Calculated properties

- amorphous InGaZnO₄ with a low mass density of 5.53 g cm⁻³, O atom (neighbours Ga at 1.86 Å (which has 4 O), Zn at 1.94 Å (4 O), Zn at 2.06 Å (4 O), Zn at 2.09 Å (5 O); 2.32 Å from the defect) at an O vacancy (charge +2; the missing O was bonded to 1 In and 3 Zn; nearest metals Zn at 2.1 Å, In at 2.2 Å, Zn at 2.7 Å, Zn at 2.8 Å and Ga at 3.3 Å), broadened by 1 eV, energy scale aligned to the experimental peak of ZnO: LAK with a full core hole on r2SCAN geometries (remark: not checked against measurements; a learned potential made the glass) X-ray absorption cross-section σ at O K-edge peak 1 of 2 1.15 Mb, absolute height of the 2nd of 2 peaks in the oxygen K-edge absorption spectrum 0.51 Mb